Computed values

At the r²SCAN on r²SCAN+rVV10 geometries level, the reaction Si-O + HF → Si-F + H-O of one molecule with one Si-O bond in amorphous-phase SiO$_2$ (at one 1.63 Å bond picked as typical, with the attacked Si bonded to 4 O, and the leaving O to 2 Si at an angle of 128° to the bond) (remark: barely checked against measurements; a learned potential made the glass; probably about 0.2 eV too low, to judge by coupled cluster on molecules) shows an E$_{TS}$ (vs. free gas + empty glass) of 0.96 eV and an E$_a$ (from the molecule's lowest state next to the bond) of 1.28 eV.